Simulation summary

When Sr4SeS3 [C2/m] is calculated with r2SCAN+rVV10, the shear modulus of elasticity is 35 GPa and the modulus of elasticity in tension is 85 GPa. We ran r2SCAN+U on CaCuMg30O32 [P4/mmm] and found that its shear modulus of elasticity is 124 GPa and its modulus of elasticity in tension is 298 GPa. When TlBSe3 [Cc] is calculated with r2SCAN+rVV10, the shear modulus of elasticity is 13 GPa and the modulus of elasticity in tension is 34 GPa. When La2RhZn16 [R3m] is calculated with DFT-r2SCAN, the shear modulus of elasticity is 45 GPa and the modulus of elasticity in tension is 116 GPa. When Zr2GeTe [P6_3/mmc] is calculated with DFT-r2SCAN, the shear modulus of elasticity is 57 GPa and the modulus of elasticity in tension is 145 GPa. When Sc3TiN4 [R-3m] is calculated with DFT-r2SCAN, the shear modulus of elasticity is 182 GPa and the modulus of elasticity in tension is 432 GPa. We ran DFT-r2SCAN on MgCuZn [Imma] and found that its shear modulus of elasticity is 60 GPa and its modulus of elasticity in tension is 148 GPa. We ran DFT-r2SCAN on Fe5B3 [I4/mcm] and found that its shear modulus of elasticity is 150 GPa and its modulus of elasticity in tension is 369 GPa.